## hafnium(IV) oxide (space group Pca21, no. 29), vacancy on the Hf sublattice, net spin 1 μB at charge -1 and 0 μB at charge -2
HISS results
remark: such values missed their lab check
relaxation energy (charge -1, from the geometry of charge -2): 1.64 eV
Huang Rhys factor (charge -1, from the geometry of charge -2): 41
effective phonon energy (charge -1, along the -1/-2 configuration coordinate): 36 meV
relaxation energy (charge -2, from the geometry of charge -1): 1.71 eV
Huang Rhys factor (charge -2, from the geometry of charge -1): 40
effective phonon energy (charge -2, along the -1/-2 configuration coordinate): 39 meV

## Si3N4 on Si(001), Si atom (bonded to 4 N at 1.70 to 1.78 Å; 3.1 Å from the defect's centre; 1.6 Å into the amorphous Si3N4 from the interface) at interstitial H (charge +1; 1.5 Å into the amorphous Si3N4 from the interface) in a stack
HSE06 ΔSCF results
remark: atoms' shifts narrowly missed their lab check; one small model of the interface; the frozen core made Si's shifts 12% too large in test molecules; includes this model's interface dipole
core-level Si 2p binding-energy shift (relative to the mean line inside the Si without the defect): 2.82 eV

## β-Ga2O3 (space group C2/m), In on Ga's site next to a vacancy of O, charge 0, on the O site with 3 Ga at 1.84 to 1.94 Å and the Ga site with 4 O at 1.84 to 1.87 Å, atom: Ga with 3 O at 1.86 to 1.91 Å and 1 In at 2.56 Å, 1.7 Å from the defect
HSE06 ΔSCF on r2SCAN geometries results
remark: such values missed their lab check, which had only other elements
core-level Ga 2p binding-energy shift (relative to the same site in the perfect crystal): -0.35 eV
core-level Ga 2p binding-energy shift (relative to the mean over Ga's sites in the perfect crystal): -0.30 eV

## fluorinated rutile SnO2(110), with 4.7 terminal F and 4.7 bridging F per nm², etch step *SnF + *O + HF(g) + HF(g) → *SnF-F + *O-H + HF(g) (HF splitting its H-F bond over SnF and O, with a second HF as the proton's relay), 1.29 nm² cell
r2SCAN+rVV10 results
remark: sensitive to the slab's thickness; the saddle covers only a later part of the step
zero-point correction to the activation barrier (from the adsorbed state): -0.08 eV
zero-point correction to the transition-state energy (relative to the separated reactants): 0.09 eV

## glassy phosphosilicate network of composition Si32P4O74 with 0.125 P atoms per Si, one H2O molecule
transition-state theory on r2SCAN+rVV10 results
remark: not checked against measurements; the glass is a bond-switching model; uncertain by an order of magnitude or more; a real film may be far more permeable; in some cells a lower path may be missing, or one of the path's saddles is unconfirmed, so the barrier may be too low
log10 of the permeability in mol/(m s Pa) (dilute gas, 200 °C, median over 5 cells): -17.9
log10 of the permeability in mol/(m s Pa) (dilute gas, 400 °C, median over 5 cells): -17.1
log10 of the permeability in mol/(m s Pa) (dilute gas, 900 °C, median over 5 cells): -16.2

## methylated amorphous SiO2 (a model of SiOCH), with 2.8 Si-CH3 and 1.4 OH per nm², reaction O-H* + WF6 → O-WF5* + HF, 1.45 nm² cell, gas at 10 Pa
transition-state theory on r2SCAN+rVV10 results
remark: this method missed its lab check on sticking probabilities; one patch of a glass that a learned potential made; the slab may have a lower form
Arrhenius activation energy of the reaction from the adsorbed state (250 °C): 0.75 eV
log10 of the prefactor of the reaction from the adsorbed state in s⁻¹ (250 °C): 11.2
log10 of the rate constant of the reaction from the adsorbed state in s⁻¹ (250 °C): 4.0
log10 of the reverse rate constant in s⁻¹ (250 °C): 4.7
log10 of the reaction probability per collision (250 °C): -7.7

## YGa2 (space group P6/mmm, no. 191), r2SCAN structure
r2SCAN + Boltzmann transport with a constant mean free path results
remark: not checked against measurements; the lattice has imaginary phonons at 295 K in one or more functionals
transverse orbital magnetoresistance Δρ/ρ (averaged over three axes, with field times mean free path at 100 T nm): 0.67 %
transverse orbital magnetoresistance Δρ/ρ (averaged over three axes, with field times mean free path at 1000 T nm): 24 %
longitudinal orbital magnetoresistance Δρ/ρ (averaged over three axes, with field times mean free path at 100 T nm): 0.26 %
longitudinal orbital magnetoresistance Δρ/ρ (averaged over three axes, with field times mean free path at 1000 T nm): 12 %

## amorphous In2O3, In atom (neighbours O at 2.04, 2.11, 2.11, 2.14 and 2.17 Å; nearest metal In at 3.10 Å; 2.07 Å from the defect) at an O vacancy (charge +2; the missing O was bonded to 3 In; nearest metals In at 2.1 Å, In at 2.1 Å, In at 2.3 Å, In at 3.5 Å and In at 3.6 Å)
HSE06 on r2SCAN geometries results
remark: such values missed their lab check, which had only other elements; a learned potential made the glass; includes a lasting rearrangement of the glass
quadrupole coupling C_Q of ¹¹⁵In: 195 MHz
field-gradient asymmetry η: 0.60

## amorphous-phase InGaZnO4, O atom (bonded to 2 In and 1 Ga at 1.93 to 2.20 Å), defect-free, quenched sample 4
r2SCAN with semicore states results
remark: such values missed their lab check; a learned potential made the glass
quadrupole coupling C_Q of ¹⁷O: 4.40 MHz

## clean Si(001)-2×1 with a single Ga atom immediately beneath the site, reaction SiH2Cl2(g) → SiHCl2* + H* (dissociative adsorption) at the two atoms of one dimer (bare Si and bare Si), 2.36 nm² cell
r2SCAN+rVV10 results
Si-Si distance at the transition state (a bond that the reaction forms): 2.82 Å
H-Si distance at the transition state (a bond that the reaction forms): 1.67 Å
Si-H distance at the transition state (a bond that the reaction breaks): 1.61 Å
lower bound on the transition state's imaginary frequency: 75 cm-1

## adsorbate-free Al (111) facet, C atom (bonded to 3 H and Si; one of 3 alike) of intact adsorbed SiMe3(NMe2), coverage 0.91 per nm²
PBEsol ΔSCF on r2SCAN+rVV10 geometries results
remark: its lab check passed, but had no case like this; the hole is probably overscreened in this small cell
core-level C 1s binding energy (from the Fermi level, calibrated to one measured line): 285.05 eV

## yttrium-doped zinc blende AlN, 25 at.% on the cation sublattice, stress-free, one quasi-random Al36Y12N48 cell
r2SCAN+rVV10 results
remark: the same calculation in HSE06 missed its lab check
calculated band gap (counting any defect levels): 3.14 eV